Computed values

Calculations on an interstitial Ga atom located within the sheet of suspended monolayer GaTe with dielectric-dependent range-separated hybrid r²SCAN yield a most stable charge with Fermi level in mid gap of 1 e, a highest stable charge of 1 e and a lowest stable charge of -1 e.

Calculations on the reaction Al(CH3)F2* → Al(CH3)F* + F* on Al/Co-terminated CoAl(110) with r²SCAN+rVV10//rev-vdW-DF2 (remark: this method puts whole depositions too far uphill; the slab's lower magnetic state isn't used) yield a reaction energy (each species adsorbed separately) of 0.48 eV.

Calculations on an In atom (bonded to 5 O; 3.53 Å from the defect) at an O vacancy holding one H (charge +1; as H on metal; the missing O was bonded to 1 In, 1 Ga and 1 Zn; nearest metals Zn at 1.8 Å, In at 2.0 Å, Ga at 2.8 Å, Zn at 3.0 Å and Zn at 3.3 Å) in low-density a-InGaZnO4 model with ρ = 5.24 g·cm⁻³ with HSE06 on r²SCAN geometries (remark: such values missed their lab check, which had only other elements; a learned potential made the glass; the structure isn't a minimum in HSE06) yield a quadrupole coupling C_Q of ¹¹⁵In of -144 MHz.

Calculations on an isolated neutral Se–Sn atom pair (lowest electronic state found, interaction energy divided by the bare nuclear Coulomb repulsion) with scalar-relativistic r²SCAN (remark: not checked against measurements) yield a screening function (1.3 Å apart) of 0.00268, a screening function (1.4 Å apart) of 0.00183, a screening function (1.5 Å apart) of 0.00120, a screening function (1.6 Å apart) of 0.000723, a screening function (1.8 Å apart) of 9.25e-05 and a screening function (2 Å apart) of -0.000245.

With PBE0-D3(BJ)//ωB97X-D3(BJ), we obtain for the gas-phase ion-pair formation e⁻ + PCl2(NEtMe) → PCl(NEtMe)⁺ + Cl⁻ + e⁻ (remark: not checked against measurements) a thermochemical threshold energy at 0 K of 6.56 eV.

With transition-state theory on r²SCAN+rVV10, we obtain for the reaction [C4H9S]* + InMe3 → Me* + [C4H9S]InMe2* (InMe3 = trimethylindium) at a full inhibitor layer of butanethiol (bound by BuSH → C4H9S* + ½ H2; 5.9 per nm²), less one molecule per cell, on bare (110) face of molybdenum (1.54 nm² supercell, gas pressure 10 Pa) (remark: not checked against measurements; from a constrained structure, not a true saddle; with estimated vibrations) a log10 of the prefactor of the reaction from the adsorbed state in s⁻¹ (250 °C) of 10.8 and a log10 of the rate constant of the reaction from the adsorbed state in s⁻¹ (250 °C) of 12.5.

Calculations on the reaction SiF3CH3* → CH3* + SiF3* on Si-terminated C49-TiSi2(021) (axes a < c < b) with optB88-vdW//rev-vdW-DF2 (remark: not checked against measurements) yield a reaction energy (each species adsorbed separately) of -0.49 eV.

Calculations on tetrakis(dimethylamido)zirconium adsorbed on amorphous Al2O3 with 7.2 OH per nm² (1.11 nm² cell) with transition-state theory on ωB97M-V//r²SCAN+rVV10 (remark: not checked against measurements; crowded by its periodic images; includes a surface proton's move; one patch of a glass that a learned potential made; the slab has a lower form) yield a Arrhenius activation energy of molecular desorption (250 °C) of 2.23 eV, a log10 of the rate constant of molecular desorption in s⁻¹ (150 °C) of -2.7, a log10 of the rate constant of molecular desorption in s⁻¹ (250 °C) of 2.4, a log10 of the rate constant of molecular desorption in s⁻¹ (350 °C) of 5.8 and a log10 of the rate constant of molecular desorption in s⁻¹ (450 °C) of 8.3.